DFT results

formula & space group & system & method & result \\
\hline
Hg$_{2}$Zn$_{6}$S$_{6}$TeSe & No. 44 & - & PBEsol & electron effective mass m* 0.09 m₀ \\
Ni$_{3}$Pt$_{2}$B$_{2}$ & No. 12 & P = 1.5 GPa & MACE-MPA-0 (machine-learned potential) & cell volume per atom 10.6 Å³/atom \\
Mg4Zn4S7Se & P3m1 & - & TASK & theoretical lowest direct band-gap energy E$_{dir}$ 3.744 eV \\
TiPtRu2Si4 & Pm & on the lattice of TiPtNi2Si4 & PBEsol & theoretical band-gap energy 0.00 eV \\